Crystal, Symmetry, Case, Theory, Result
TlGaSSe, -, sheet, HSEsol, calculated band gap 1.2 eV
WMoN2I2, P-6m2, -, r2SCAN+rVV10, electronic density of states near the Fermi level (within about 0.2 eV) 0.428 states/eV per atom
hexagonal BN, -, at 1 GPa, rev-vdW-DF2, volumetric strain -2.592 %
NbS, F-43m, -, rSCAN, electronic density of states near the Fermi level (within about 0.2 eV) 1.208 states/eV per atom; average vF 4.013 10⁵ m/s